Simulation summary

r2SCAN+D3(BJ) run on B-type scandia (space group #12), ruthenium incorporated on the scandium sublattice (Ru_{Sc}) (site 2 of 3), sublattice concentration 1/12 finished: total spin magnetic moment of the cell = 1 μ_B, maximum site-projected spin moment = 0.721 μ_B
HSE12s run on TiNb2Ru6Al3 (space group #71), (001) slab, 12.9 Å thick layer finished: electronic DOS in a window of about ±0.2 eV centered on the Fermi energy = 0.260 states/eV per atom
r2SCAN run on TaMoN (space group #129), (101) slab, 5.7 Å thick layer finished: electronic DOS in a window of about ±0.2 eV centered on the Fermi energy = 0.688 states/eV per atom
r2SCAN run on La6CoRhC8 (space group #2) finished: calculated band-gap energy = 0.0 eV
HSE06 run on YNi2Zn4 (space group #136) finished: calculated band-gap energy = 0.0 eV
r2SCAN run on TiRh2Ni (space group #123), neutral nickel-on-rhodium antisite (Ni_{Rh}), 32-atom simulation cell finished: average outward breathing displacement of the defect's nearest neighbours = -0.024 Å, greatest distance moved by any host atom = 0.043 Å
HSE06 run on SrPdSi (space group #198), platinum incorporated on the palladium sublattice (Pt_{Pd}), sublattice concentration 1/16 finished: ΔE_sub = -0.7 eV
LDA run on Cd2CuP2O8 (space group #2) finished: maximum site-projected spin moment = 0.000 μ_B
r2SCAN run on NbNi14Zn (space group #123), neutral nickel monovacancy (V_{Ni}) (site 2 of 5), 32-atom simulation cell finished: average outward breathing displacement of the defect's nearest neighbours = -0.024 Å, greatest distance moved by any host atom = 0.050 Å
r2SCAN run on ruthenium monoboride (RuB) (space group #194), (10-10) slab, 7.4 Å thick layer finished: calculated band-gap energy = 0.0 eV
rVV10 run on TiHfTaSe6 (space group #156), neutral tantalum self-interstitial (Ta_{i}), 36-atom supercell, elemental reference states finished: ΔEf = -0.4 eV
r2SCAN+rVV10 run on Pb4SSeTe2 (space group #166), phosphorus incorporated on the selenium sublattice (P_{Se}), sublattice concentration 1/4 finished: calculated largest gap near EF = 0.509 eV, calculated HOMO-LUMO energy gap ΔEHL = 0.000 eV
HISS run on CoC4N2H4Cl2 (space group #65), 2D slab, 3-layer finished: calculated band-gap energy = 3.1 eV
r2SCAN run on CaNi2In2 (space group #12), (010) slab, 11.9 Å thick layer finished: average nearest-neighbour interatomic distance = 2.558 Å, geometric slab thickness excluding atomic radii = 10.16 Å, shortest interatomic contact = 2.324 Å
r2SCAN run on CsGaSe2 (space group #15) (remark: doubtful) finished: electron effective mass m* = 0.69 m0
LAK run on InGaAlP3 (space group Pm), Si substituting for Ga (site 1 of 2), 1 in 4 (remark: doubtful: it includes the strain energy of another functional's geometry) finished: ΔE_sub = 2.0 eV
r2SCAN+D3(BJ) run on Bi2SSeTe (space group C2/m) finished: average distance from Bi to its 6 nearest neighbors = 2.965 Å
r2SCAN run on Y2Zn2In (space group #127), lutetium incorporated on the yttrium sublattice (Lu_{Y}), sublattice concentration 1/12 finished: unit-cell parameter a = 7.194 Å, length of lattice vector c = 4.358 Å, average nearest-neighbor distance at the 15-coordinate dopant site = 3.359 Å, volumetric strain based on volume per atom = -0.560 %
TASK run on PtPd3 (space group #187), (11-20) slab, 8.2 Å thick layer finished: work function φ = 4.4 eV
N12-SX run on CdHg5S6 (space group #1), neutral mercury-on-sulfur antisite (Hg_{S}) (next to 2 Hg), 24-atom simulation cell finished: calculated largest gap near EF = 1.099 eV, calculated HOMO-LUMO energy gap ΔEHL = 1.099 eV
HISS run on La2Au3ZnGa4 (space group #115), indium incorporated on the gallium sublattice (In_{Ga}) (site 1 of 3), sublattice concentration 1/16 finished: electronic DOS in a window of about ±0.4 eV centered on the Fermi energy = 0.343 states/eV per atom
HSE12s run on Ru2Co2NiAl5 (space group #38), (010) slab, 8.1 Å thick layer (remark: doubtful) finished: work function φ = 4.6 eV
SevenNet-l3i5 (machine-learned potential) run on Ni2CuAl3 (space group P4/mmm) finished: G_Hill = 42.67 GPa, E_VRH = 117.0 GPa, elastic stiffness c11 = 194.5 GPa, elastic stiffness c12 = 139.3 GPa, elastic stiffness c13 = 140.0 GPa, elastic stiffness c33 = 154.3 GPa
HSE06 run on TiMn2S6 (space group C2/m) (remark: doubtful: the k-points may have missed a band edge, or a crossing of bands) finished: calculated band-gap energy = 0.6 eV